Calculated properties

Task: estimate the MACE-MPA-0 (machine-learned potential) result for TaSnSbO₆ [#5].
Answer: formation energy -2.11 eV per atom

Q: What does PET-MAD-S 1.6 (machine-learned potential) give for Cs₂FrI₃Br₆ [#12]?
A: The formation energy is -1.28 eV per atom.

Task: estimate the r²SCAN result for ZnPdSr₂ [#160].
Answer: formation energy -0.48 eV per atom

Task: estimate the r²SCAN result for Al₄Ga₃ScN₈ [#156].
Answer: formation energy -1.25 eV per atom

Q: What does SevenNet-l3i5 (machine-learned potential) give for Al₂MgCa [#225]?
A: The formation energy is -0.08 eV per atom.

Task: estimate the AM05 result for chalcopyrite silver indium diselenide.
Answer: formation energy -0.39 eV per atom
When it is measured, the formation enthalpy is -241.8 kJ/mol.

Q: What does PBEsol give for LaSb2O4I [P4/mmm]?
A: The formation energy is -1.95 eV per atom.

Q: What does revTPSS give for TlGeSbBr₆ [#149]?
A: The formation energy is -0.72 eV per atom.